Simulation summary

PBEsol at r2SCAN's lattice gives a carbon–hydrogen defect pair (C_{O}–Hᵢ) in monoclinic ordered Hf₀.₅Zr₀.₅O₂ (Pc, monoclinic) (orthorhombic (polar), (001) planes occupied alternately by Hf and Zr, defect charge -3, O site with CN = 4, C1 local symmetry) (remark: the structure may be metastable in r2SCAN) a bond length r(H–Zr) in the defect centre of 1.984 Å and an average distance between the defect C atom and 2 neighboring Zr atoms of 2.107 Å.